Q: What does r2SCAN give for Gd2GeO5 (P21/c)?
A: The lead of the best altermagnetic order over the best other is -0.1 meV per magnetic atom.